Simulation summary

* tetragonal Sr2MgZn3Si4 [P-4m2]: r2SCAN Vzz(Sr) 2.63 ×10²¹ V/m², ηQ(Sr) 0.37, absolute value of eQV_zz/h at the strontium nucleus 19.4 MHz, maximum strontium nuclear quadrupole resonance (NQR) frequency 3.20 MHz, Vzz(Mg) -0.89 ×10²¹ V/m², ηQ(Mg) 0.00
* ZrW5Mo6 [Immm]: r2SCAN Vzz(Zr) -1.46 ×10²¹ V/m², ηQ(Zr) 0.82, absolute value of eQV_zz/h at the zirconium nucleus 6.23 MHz, maximum zirconium nuclear quadrupole resonance (NQR) frequency 1.70 MHz
* MgCo6As3P [Amm2]: r2SCAN Vzz(Mg) 0.60 ×10²¹ V/m², ηQ(Mg) 0.05, absolute value of eQV_zz/h at the magnesium nucleus 2.89 MHz, maximum magnesium nuclear quadrupole resonance (NQR) frequency 0.867 MHz, Vzz(P) -3.49 ×10²¹ V/m², ηQ(P) 0.67
* hexagonal Y3CrAl3Si2 [P-62m]: r2SCAN Vzz(Y) -2.75 ×10²¹ V/m², ηQ(Y) 0.86, Vzz(Cr) -2.19 ×10²¹ V/m², ηQ(Cr) 0.24, absolute value of eQV_zz/h at the chromium nucleus 7.96 MHz, maximum chromium nuclear quadrupole resonance (NQR) frequency 4.02 MHz
* orthorhombic ScPd5 [Cmmm]: r2SCAN Vzz(Sc) 0.60 ×10²¹ V/m², ηQ(Sc) 0.22, absolute value of eQV_zz/h at the scandium nucleus 3.21 MHz, maximum scandium nuclear quadrupole resonance (NQR) frequency 0.685 MHz
* C5H5CdCl3N4 [P21/c]: r2SCAN+rVV10 Vzz(Cd) 3.52 ×10²¹ V/m², ηQ(Cd) 0.58
* triclinic BaLaMnNbO6 [P1]: r2SCAN+U Vzz(Ba) -8.75 ×10²¹ V/m², ηQ(Ba) 0.33, absolute value of eQV_zz/h at the barium nucleus 49.9 MHz, maximum barium nuclear quadrupole resonance (NQR) frequency 25.4 MHz, Vzz(La) -11.1 ×10²¹ V/m², ηQ(La) 0.35
* cubic YF3 [Pm-3m]: r2SCAN Vzz(Y) 0.00 ×10²¹ V/m², Vzz(F) 3.40 ×10²¹ V/m², ηQ(F) 0.00
* tetragonal HfPd2 [I4/mmm]: r2SCAN Vzz(Hf) 4.03 ×10²¹ V/m², ηQ(Hf) 0.00, absolute value of eQV_zz/h at the hafnium nucleus 328 MHz, maximum hafnium nuclear quadrupole resonance (NQR) frequency 70.4 MHz, Vzz(Pd) -9.73 ×10²¹ V/m², ηQ(Pd) 0.00
* trigonal LiTlSnBr6 [P-31c]: r2SCAN+rVV10 Vzz(Sn) -0.28 ×10²¹ V/m², ηQ(Sn) 0.00, Vzz(Br) 37.6 ×10²¹ V/m², ηQ(Br) 0.26, absolute value of eQV_zz/h at the bromine nucleus 281 MHz, maximum bromine nuclear quadrupole resonance (NQR) frequency 142 MHz
* CaSnSe3 [R-3]: r2SCAN+rVV10 Vzz(Se) -23.4 ×10²¹ V/m², ηQ(Se) 0.66
* rhombohedral MgAl10O16 [R3m]: r2SCAN Vzz(Mg) 0.97 ×10²¹ V/m², ηQ(Mg) 0.00, absolute value of eQV_zz/h at the magnesium nucleus 4.66 MHz, maximum magnesium nuclear quadrupole resonance (NQR) frequency 1.40 MHz
* orthorhombic LaVO3 [Imma]: r2SCAN+U Vzz(La) -11.5 ×10²¹ V/m², ηQ(La) 0.91, absolute value of eQV_zz/h at the lanthanum nucleus 57.3 MHz, maximum lanthanum nuclear quadrupole resonance (NQR) frequency 11.2 MHz, Vzz(V) -5.99 ×10²¹ V/m², ηQ(V) 0.93
* CdI2-type VI2: r2SCAN+U+rVV10 Vzz(V) 0.22 ×10²¹ V/m², ηQ(V) 0.69, absolute value of eQV_zz/h at the vanadium nucleus 0.277 MHz, maximum vanadium nuclear quadrupole resonance (NQR) frequency 0.056 MHz, Vzz(I) -6.54 ×10²¹ V/m², ηQ(I) 0.04
* monoclinic SrH2Cl2 [C2/m]: r2SCAN+rVV10 Vzz(Sr) 5.05 ×10²¹ V/m², ηQ(Sr) 0.01, absolute value of eQV_zz/h at the strontium nucleus 37.3 MHz, maximum strontium nuclear quadrupole resonance (NQR) frequency 6.21 MHz, Vzz(H) 3.24 ×10²¹ V/m², ηQ(H) 0.01
* SrCaPdGa [Amm2]: r2SCAN Vzz(Sr) 3.10 ×10²¹ V/m², ηQ(Sr) 0.91, absolute value of eQV_zz/h at the strontium nucleus 22.8 MHz, maximum strontium nuclear quadrupole resonance (NQR) frequency 3.54 MHz, Vzz(Ca) 1.50 ×10²¹ V/m², ηQ(Ca) 0.83
* rhombohedral CsPaI6 [R-3m]: r2SCAN+rVV10 Vzz(Cs) -0.49 ×10²¹ V/m², ηQ(Cs) 0.01, absolute value of eQV_zz/h at the cesium nucleus 0.041 MHz, maximum cesium nuclear quadrupole resonance (NQR) frequency 0.009 MHz, Vzz(Pa) 4.85 ×10²¹ V/m², ηQ(Pa) 0.00
* CaC2O4N4H6 [P21/c]: r2SCAN+rVV10 Vzz(Ca) -1.91 ×10²¹ V/m², ηQ(Ca) 0.71, absolute value of eQV_zz/h at the calcium nucleus 1.89 MHz, maximum calcium nuclear quadrupole resonance (NQR) frequency 0.383 MHz
* hexagonal Nb4GaSnC2 [P-6m2]: r2SCAN Vzz(C) 0.07 ×10²¹ V/m², ηQ(C) 0.00
* hexagonal FeNi6Zn2 [P-62m]: r2SCAN Vzz(Fe) -0.51 ×10²¹ V/m², ηQ(Fe) 0.00, Vzz(Zn) 4.78 ×10²¹ V/m², ηQ(Zn) 0.00, absolute value of eQV_zz/h at the zinc nucleus 14.1 MHz, maximum zinc nuclear quadrupole resonance (NQR) frequency 4.23 MHz
* tetragonal Sr2La2MgRuO8 [P4/mmm]: r2SCAN Vzz(Ru) -4.16 ×10²¹ V/m², ηQ(Ru) 0.51, absolute value of eQV_zz/h at the ruthenium nucleus 46.3 MHz, maximum ruthenium nuclear quadrupole resonance (NQR) frequency 13.3 MHz
* monoclinic Ba2CdUS6 [C2/m]: r2SCAN+rVV10 Vzz(U) 6.89 ×10²¹ V/m², ηQ(U) 0.96
* tetragonal SrLa2Ag2 [P4/mbm]: r2SCAN Vzz(Sr) 4.19 ×10²¹ V/m², ηQ(Sr) 0.00, absolute value of eQV_zz/h at the strontium nucleus 30.9 MHz, maximum strontium nuclear quadrupole resonance (NQR) frequency 5.15 MHz, Vzz(La) -5.23 ×10²¹ V/m², ηQ(La) 0.99
* rhombohedral Mo3N2 [R-3c]: r2SCAN Vzz(Mo) 4.48 ×10²¹ V/m², ηQ(Mo) 0.74, absolute value of eQV_zz/h at the molybdenum nucleus 2.38 MHz, maximum molybdenum nuclear quadrupole resonance (NQR) frequency 0.658 MHz, Vzz(N) -0.21 ×10²¹ V/m², ηQ(N) 0.00